DFT results

## Cm2O2(CN2) [P-3m1, No. 164]
r²SCAN results
oxygen 2p occupation number per atom: 4.8
O 2p-band center vs. VBM (occupied states): -2.71 eV
nitrogen 2p occupation number per atom: 3.9
N 2p-band center vs. VBM (occupied states): -3.37 eV

## NiCu2Zn [P4/mmm, No. 123]
r²SCAN results
magnitude of C_Q(Cu): 15.1 MHz
highest zero-field quadrupole resonance frequency of the Cu nuclei: 8.45 MHz
electric field gradient (EFG) V_zz at zinc nuclei: 1.93 ×10²¹ V/m²
EFG asymmetry parameter η at the Zn site: 0.00
magnitude of C_Q(Zn): 5.70 MHz
highest zero-field quadrupole resonance frequency of the Zn nuclei: 1.71 MHz